ordered Zr<sub>0.5</sub>Ti<sub>0.5</sub>Te<sub>1.5</sub>Se<sub>0.5</sub>, isolated sheet by GGA-PBEsol -> energy of mixing from ZrTiSe4 and ZrTiTe4 as such sheets 3.596 meV/atom
ordered Zr<sub>0.5</sub>Ti<sub>0.5</sub>Te<sub>1.75</sub>Se<sub>0.25</sub>, isolated sheet by GGA-PBEsol -> energy of mixing from ZrTiSe4 and ZrTiTe4 as such sheets 0.592 meV/atom
ordered Zr<sub>0.5</sub>Ti<sub>0.5</sub>Te<sub>0.5</sub>Se<sub>1.5</sub>, isolated sheet by SevenNet-0 (machine-learned potential) -> energy of mixing from ZrTiSe4 and ZrTiTe4 as such sheets -24.83 meV/atom
ordered Zr<sub>0.5</sub>Ti<sub>0.5</sub>Te<sub>0.75</sub>Se<sub>1.25</sub>, isolated sheet by GGA-PBEsol -> energy of mixing from ZrTiSe4 and ZrTiTe4 as such sheets 5.036 meV/atom